Simulation summary

amorphous InGaZnO4, O atom (bonded to 1 In and 2 Zn; 3.62 Å from the defect) at interstitial H (charge +1; as a hydroxyl; nearest metals Zn at 2.5 Å, Ga at 2.5 Å, In at 2.6 Å, Zn at 2.6 Å and In at 2.9 Å) / r²SCAN (remark: not checked against measurements; a learned potential made the glass; includes a lasting rearrangement of the glass; without the cell's charged background, about 0.2 eV higher per unit of positive charge; with the core hole its sign may differ) / initial-state O 1s core-level binding energy shift relative to the O average in the defect-free film: -0.42 eV / ΔE_B(O 1s, initial state) with respect to the same site in the defect-free cell: -0.11 eV